Computed values

- ligand exchange between [AsO2(H3SiO4)(OH)]⁻ and H4SiO4 yielding [AsO2(H3SiO4)2]⁻ and H2O in aqueous solution, ligand, in any protonation state: silicate: ωB97M-V/SMD//B3LYP-D4 with 12 explicit outer waters plus a DLPNO-CCSD(T) correction found without them (remark: not checked against measurements, and ωB97M-V/SMD's mean absolute error on binding constants is 2.5 log units) base-10 logarithm of the equilibrium constant at 25 °C -3.4
- Si dangling bond bonded to two O atoms and one Si atom near the interface between SiO2 and Si(001) in model 2, 0.9 Å into the amorphous SiO2 from interface 1, total charge 0, reaction: Si-F + H2O → Si-OH + HF: RPBE + transition-state theory with a kT/h prefactor (remark: one path at one site in one model; not checked against measurements) log10 of the zero-point-energy-corrected forward reaction frequency in Hz (s⁻¹) at 125 °C -6.2, log10 of the zero-point-energy-corrected forward reaction frequency in Hz (s⁻¹) at 400 °C 1.9
- the gas-phase ligand exchange MoHCl4 + SiH4 → MoH2Cl3 + SiH3Cl: ωB97X-D3(BJ) (ωB97X-V for some structures) molar activation entropy from infinitely separated reactants along the doublet reaction path at 1 bar and 298 K -158.4 J/(mol K), ZPE correction to the doublet barrier height measured from the isolated reactants 7.4 kJ mol⁻¹
- aqueous cleavage of the Si-Si bond of SiH-Si at a corner of a ten-atom cage cut from silicon and capped with H, as on a (111) face (a cluster model of silicon) by water (helped by H3PO4), explicit solvation by 3 further H2O, 1 mol dm⁻³ etchant, by an associative mechanism: ωB97M-V/C-PCM//B3LYP-D4 (remark: this method missed its lab check; in ωB97M-V/SMD it lies below a neighboring minimum, so is no barrier from that side) ΔG_TS2 (Si-Si breaking, T = 25 °C, relative to the free reactants) 150.1 kJ mol⁻¹, TS3 Gibbs energy vs. free reactants (2 H transfers, 25 °C) 141.3 kJ mol⁻¹
- N interstitial transport along the (111) twin in MnP-structured NiSi: RPBE (remark: not checked against measurements) E_segr vs the same defect in bulk NiSi (<0 = bound) -0.95 eV
- wurtzite aluminum nitride (space group P63mc), C–Ti complex (C_N–Ti_Al), charge 0, C3v symmetry, atom: the defect's C, with 1 Ti and 3 Al as neighbours: PBEsol at r2SCAN's lattice ωE (stiffest axis, all other atoms clamped) 751 cm⁻¹
- amorphous gallium-zinc oxide (5:1 Ga:Zn), O atom (bonded to 2 Ga; to 2 Ga and 1 Zn without the defect; 3.59 Å from the defect) at an O vacancy (charge 0; the missing O was bonded to 2 Ga and 1 Zn; nearest metals Ga at 1.4 Å, Ga at 1.6 Å, Zn at 2.3 Å, Ga at 2.8 Å and Ga at 3.2 Å): LAK on r2SCAN geometries (remark: such values missed their lab check; a learned potential made the glass) ¹⁷O QCC (C_Q) -4.44 MHz
- one O atom on freestanding h-BN monolayer with a 6-atom vacancy cluster (one hexagon), at the point of landing: r2SCAN+rVV10 distance to the membrane center plane 0.07 Å, AIM atomic charge q(O) -0.88 e, magnetic moment in the PAW sphere of O 0.00 μB, nearest-neighbour O(guest)–B(sheet) separation 1.49 Å, nearest-neighbour O(guest)–N(sheet) separation 1.50 Å, greatest distance by which a membrane atom is displaced 0.47 Å